First-principles data

ZrCuSiP in P4/nmm, neutral P vacancy, 32-atom cell, from the pure elements
functional: r2SCAN meta-GGA
remark: doubtful: it includes the strain energy of another functional's geometry
formation enthalpy: 2.36 eV

C40 CrSi2, neutral Cr vacancy, silicon-rich, 27 atoms/cell
functional: DFT-LDA
remark: doubtful: it includes the strain energy of another functional's geometry
formation enthalpy: 1.78 eV

N2OSiTi in P1, neutral Si antisite on the Ti site, 30-atom supercell, elemental reference states
functional: MACE-MPA-0 (machine-learned potential)
formation enthalpy: 0.39 eV

Hf2Pd in I4/mmm, neutral Pd antisite on the Hf site, hafnium-rich, 27 atoms/cell
functional: DFT (PBEsol)
formation enthalpy: 2.05 eV

PbSe2SnTe in R3m, neutral Pb vacancy, 35-atom supercell, elemental reference states
functional: r2SCAN meta-GGA
remark: doubtful: it includes the strain energy of another functional's geometry
formation enthalpy: 2.37 eV

tetragonal Si2W, neutral Si vacancy, tungsten-rich, 27 atoms/cell
functional: DFT (PBEsol)
formation enthalpy: 2.19 eV

Al2C2Ta3Ti in P3m1, neutral Ta vacancy (site 2 of 3), 32-atom supercell, elemental reference states
functional: SevenNet-0 (machine-learned potential)
formation enthalpy: 3.54 eV

Cd4KP3 in R-3m, neutral P antisite on the Cd site (3-fold site), in-plane strain: -3% biaxial, plane: (0001), cell size: 32 atoms, μi = μi(pure element)
functional: r2SCAN+D3(BJ)
remark: doubtful: it includes the strain energy of another functional's geometry
formation enthalpy: 1.65 eV

CdS4SeZn4 in Cm, neutral Cd antisite on the Zn site (site 3 of 4), 30-atom supercell, elemental reference states
functional: PET-OMat-S (machine-learned potential)
formation enthalpy: 0.37 eV

SeY in I4/mmm, neutral Y self-interstitial, in-plane strain: -2% biaxial, plane: (001), cell size: 32 atoms, μ_Y at the Y-rich limit
functional: DFT (PBE)
remark: doubtful: it includes the strain energy of another functional's geometry
formation enthalpy: 7.29 eV

Cd2Hg2Se3Te in Pm, neutral Te vacancy, 32-atom supercell, elemental reference states
functional: PBE+D4
remark: doubtful: it includes the strain energy of another functional's geometry
formation enthalpy: 0.93 eV

Bi3SeTe2 in P3m1, neutral Se antisite on the Bi site (site 6 of 6), 36-atom supercell, elemental reference states
functional: optB88-vdW
remark: doubtful: it includes the strain energy of another functional's geometry
formation enthalpy: -0.19 eV

LiAu2 in P-3m1, neutral Au vacancy, under +1.2% of biaxial strain in the (0001) plane ({111} on the underlying cubic axes), 27-atom cell, Li-rich
functional: PET-OMAD-S (machine-learned potential)
formation enthalpy: 0.51 eV

ordered In0.6Al0.4P in Imm2, neutral Cu at an interstitial site, 30-atom supercell, elemental reference states
functional: MACE-MPA-0 (machine-learned potential)
formation enthalpy: 1.25 eV

InGa2AlO6 in R3, neutral In vacancy, 40-atom cell, from the pure elements
functional: r2SCAN meta-GGA
remark: doubtful: it includes the strain energy of another functional's geometry
formation enthalpy: 8.70 eV

HfO2 in P42/nmc, neutral O vacancy, in-plane strain: +3% biaxial, plane: (001), cell size: 24 atoms, μ_O at the O-rich limit
functional: DFT (PBEsol)
formation enthalpy: 6.35 eV